TiSiO4 (space group F-43m), +3.6% shear strain between [110] and [001] / DFT (PBE) (remark: doubtful) / mh* (harmonic average over directions) 1.641 m_0
orthorhombic Br3 Cl3 Cs2 Sn2 (space group Pmm2) / optB88-vdW / mh* (harmonic average over directions) 0.126 m_0
BaSrTi2O6 (space group P4/mmm), on the lattice of BaSrHf2O6 / MS2 (remark: doubtful) / mh* (harmonic average over directions) 1.318 m_0
rhombohedral CdPbTe2 (cadmium lead telluride) (space group R3m) / DFT (PBE) / mh* (harmonic average over directions) 0.460 m_0
tetragonal CaCdZn6S8 (calcium cadmium zinc sulfide) (space group P-42m) / DFT (PBE) / mh* (harmonic average over directions) 0.508 m_0 / Hill-averaged shear modulus GH 21.46 GPa / VRH Young's modulus 57.70 GPa / c11 82.01 GPa / c12 51.99 GPa
tetragonal MgTaNbO6 (magnesium tantalum niobium oxide) (space group P-42_1m) / r2SCAN meta-GGA / mh* (harmonic average over directions) 1.969 m_0
B2Te3 (space group R-3c) / rev-vdW-DF2 / mh* (harmonic average over directions) 0.340 m_0
monoclinic Li4AgF5 (lithium silver fluoride) (space group C2/m), +0.75% (001) biaxial strain / DFT (PBEsol) (remark: doubtful) / mh* (harmonic average over directions) 7.001 m_0